ordered In0.6Al0.4P0.2Sb0.8 in C2, No. 5 | MACE-MPA-0+D3(BJ) (machine-learned potential) | bulk modulus: 55 GPa
Se2 Sn1 Ta1 in P63/mmc, No. 194 | HISS | bulk modulus: 71 GPa
Ag1 Cu7 in Fm-3m, No. 225 | HSE06 | bulk modulus: 122 GPa
MoRuAl in P-6m2 | PBEsol | bulk modulus: 230 GPa
Ag1 Rh5 in Cmmm, No. 65 | SevenNet-0 (machine-learned potential) | bulk modulus: 234 GPa
Mn5 Pt1 in P-62m, No. 189 | SevenNet-l3i5 (machine-learned potential) | bulk modulus: 285 GPa
ordered Ti2Al0.5Ga0.5 in Cmmm, No. 65 | PET-OMat-S (machine-learned potential) | bulk modulus: 116 GPa
Cs2TlAlCl6 in Fm-3m | PET-OMAD-S+D3(BJ) (machine-learned potential) | bulk modulus: 27 GPa
Fe2Ni9Cu in P4/mmm | EAM (force field) | bulk modulus: 162 GPa
In1 N6 Sc4 Y1 in P3m1, No. 156 | HSE06 | bulk modulus: 203 GPa
Mn1 Pt12 Ti3 in Im-3m, No. 229 | r2SCAN | bulk modulus: 250 GPa
LiAlS2 in I-42d | PBEsol | bulk modulus: 48 GPa
Ag1 Ni1 Sn6 in R-3, No. 148 | PBEsol | bulk modulus: 66 GPa
Ga5 Pt1 Zr3 in P-62m, No. 189 | MACE-MPA-0 (machine-learned potential) | bulk modulus: 124 GPa
BeCu3O4 in P-43m | r2SCAN (remark: doubtful: the cell is unstable against strain in DFT) | bulk modulus: 173 GPa
Kr in Fm-3m, No. 225 | HSE06+D3 | bulk modulus: 2 GPa; vs observed: Kr (fcc, Fm-3m): bulk modulus 3.5 GPa (low temperature)
HgCdSTe in R3m | Stillinger-Weber (force field) | bulk modulus: 51 GPa
Ca1 O8 Zn7 in P3m1, No. 156 | MACE-MPA-0+D3(BJ) (machine-learned potential) | bulk modulus: 124 GPa
Au1 Pd2 Sn1 in P4/mmm, No. 123 | PBEsol | bulk modulus: 161 GPa
Cd1 S4 Si1 Tl2 in I-42m, No. 121, with the lattice vectors of Tl2CdGeS4 | MACE-MPA-0 (machine-learned potential) | bulk modulus: 26 GPa
Cs2 H4 Mg1 in I4/mmm, No. 139 | MACE-MPA-0 (machine-learned potential) | bulk modulus: 21 GPa
ordered Y2Hf0.5Zr1.5O7 in R-3m, No. 166 | SevenNet-0+D3(BJ) (machine-learned potential) | bulk modulus: 171 GPa
Al4 As1 Bi5 Ga2 in P3m1, No. 156 | r2SCAN | bulk modulus: 47 GPa
Co2 Ni1 Pd1 Pt2 in P4mm, No. 99 | MACE-MPA-0 (machine-learned potential) | bulk modulus: 210 GPa